First-principles data

Crystal & Space group & Theory & Onset of the high-absorption region (α ≥ 10/μm) [eV] & Power reflection coefficient at 589 nm [%] & Optical constant n at 589 nm & Imaginary part of the refractive index at 589 nm & Optical constant n at 193 nm & Imaginary part of the refractive index at 193 nm \\
\hline
tetragonal MgLi2SiS4 & I-42m & HSE06 & 5.171 & 13.45 & 2.158 & 0.000 & 3.241 & 1.131 \\